Calculated properties

tetragonal K2BaTa2O7 (I4/mmm, no. 139), pressure: 8 GPa; GGA-PBEsol; lowest zone-center optical phonon frequency (negative if imaginary): 72.83 cm^-1
tetragonal Zr4Cu3In (P4/mmm, no. 123); SevenNet-0 (machine-learned potential); lowest zone-center optical phonon frequency (negative if imaginary): 62.75 cm^-1